Within HSE, Cu2LaLuO2Se2 [P4mm, tetragonal] (-2.4% [100] uniaxial strain) is found to have a calculated energy gap of 2.11 eV. Within LDA, C2HfTa [R-3m, rhombohedral] is found to have a calculated energy gap of 0.00 eV. Within HSE, MnFe2Si [Fm-3m] (-0.8% biaxial strain in the (110) plane) is found to have a calculated energy gap of 0.00 eV. NiPdSc2 [P4/mmm, tetragonal] was studied in WC, where its calculated energy gap equals 0.00 eV. strontium thioaluminate (SrAl2S4) [I422, tetragonal] was studied in optB88-vdW, where its calculated energy gap equals 3.87 eV. AtLaS [C2/m, monoclinic] was studied in DD-RSH-CAM, where its calculated energy gap equals 3.61 eV. CsZnSbBr5Cl [P1] was studied in DD-r2SCANH, where its calculated energy gap equals 4.91 eV. Within HSE, I6MgRbSb [P312, trigonal] (at 4 GPa) is found to have a calculated energy gap of 2.83 eV. ordered Hg0.5Zn0.5Se [Pmc2_1, orthorhombic] was studied in HSE, where its calculated energy gap equals 0.98 eV. SrSnF6 [R-3] (on the lattice of BaSnF6) was studied in M06-2X, where its calculated energy gap equals 10.92 eV. dinickel boride (Ni2B) [I4/mcm, tetragonal] (-1.2% [001] uniaxial strain) was studied in HISS, where its calculated energy gap equals 0.00 eV. As measured, unstrained Ni2B (I4/mcm) has a band gap of 0 eV (metallic, no gap). Within HSE, Ir7Al [Fm-3m] is found to have a calculated energy gap of 0.00 eV. Within HSE, AlNiPSe [R3m, rhombohedral] (remark: doubtful: it relaxed to a cell whose proportions differ from the given one's by over 8%) is found to have a calculated energy gap of 0.00 eV. Within LDA, CGe3 [R-3m, rhombohedral] ((0001) biaxial strain, ε∥ = +2.4%, ε⊥ = 0) is found to have a calculated energy gap of 0.00 eV. AgCu3Y2 [P4mm, tetragonal] was studied in LDA, where its calculated energy gap equals 0.00 eV. Within HSE, SSbSc2 [R3m, rhombohedral] is found to have a calculated energy gap of 0.00 eV.